DFT results

bare, unpassivated NiSi(010) (space group No. 62, Pnma setting, b shortest), C atom (bonded to H and 2 C; one of 2 alike) of intact adsorbed MgCp2, surface coverage 0.89 nm⁻² / PBEsol ΔSCF on r²SCAN+rVV10 geometries (remark: not checked against measurements; the thin slab distorts; the surface is metastable, as it has a lower form; partly dissociated, with a bond stretched by over 18%; at best metastable, as a reacted form is lower) / core-level C 1s binding-energy shift (relative to C bonded to H, 2 C and Mg in gaseous MgCp2, after adding the adsorbate-free surface's work function) -0.93 eV
(0001) face of low quartz (α-SiO₂), terminated by geminal silanols at 9.7 per nm², C atom (in C12H31N4W; bonded to 3 H and N; C-N 1.47 Å; one of 2 alike) of reacted W(NtBu)2(NMe2)2 (turned into C12H31N4W (with H from the slab, on O)), surface coverage 0.70 nm⁻² / PBEsol ΔSCF on r²SCAN+rVV10 geometries (remark: not checked against measurements; other products may be lower) / core-level C 1s binding-energy shift (relative to C bonded to 3 H and N in gaseous W(NtBu)2(NMe2)2) 0.24 eV
bare Rh(111), C atom (bonded to 3 H and Al, and to Rh of the surface; one of 2 alike) of intact adsorbed AlHMe2, coverage 1.01 per nm² / RPBE ΔSCF on r²SCAN+rVV10 geometries (remark: not checked against measurements; at best metastable, as a reacted form is lower) / core-level C 1s binding-energy shift (relative to C bonded to 3 H and Al in gaseous AlHMe2, after adding the adsorbate-free surface's work function) -1.00 eV
bare NiAl(110), C atom (bonded to 2 H and 2 C; one of 2 alike) of intact adsorbed BuSH, coverage 1.08 per nm² / PBEsol ΔSCF on r²SCAN+rVV10 geometries (remark: not checked against measurements; the hole is probably overscreened in this small cell) / core-level C 1s binding-energy shift (relative to C bonded to 2 H and 2 C in gaseous BuSH, 1.52 and 1.53 Å from its heavy neighbours, after adding the adsorbate-free surface's work function) -0.81 eV